(11-20) Gd2CCl surface in #166, 3.6 Å film
functional: DFT (PBEsol)
mean nearest-neighbor separation: 2.384 Å
z_max − z_min of the slab's atomic positions: 1.966 Å
minimum nearest-neighbour distance: 2.251 Å